compound, case, method, shortest bond from adsorbate N to surface Zr [Å]
pyridine molecules on clean ZrN(100), "undissociated, 0.73 molecules/nm²", rev-vdW-DF2, 2.21